Calculated properties

Y2TiGe2 (space group P4/mbm)
functional: r2SCAN meta-GGA
largest local spin moment inside an integration sphere: 1.44 μ_B
ΔE (lowest non-altermagnetic order minus lowest altermagnetic order): -147 meV per magnetic atom